When PtGeTe (space group Pca21) is calculated with DFT (r2SCAN), the energy above hull is 14 meV/atom, the cohesive energy is 4.44 eV/atom, the density is 10.48 g/cm³ and the formation energy with spin-orbit coupling is -0.473 eV/atom.